| crystal | system | method | remark | ¹⁹⁷Au Fermi contact term a_iso [MHz] | axial hyperfine constant b of the ¹⁹⁷Au nucleus (where A∥ = a + 2b) [MHz] |
|---|---|---|---|---|---|
| Si | complex formed by an Au substitutional and a Fe interstitial, charge -1, spin 2, about Cs symmetry, nucleus: Au with 4 Si at 2.32 to 2.44 Å and 1 Fe at 2.53 Å, part of the defect, 2.53 Å from the atom with the most spin | r2SCAN on HSE06 geometries | transition-metal guests' couplings missed their lab check; the ground state is unsure | 1.36 | 2.03 |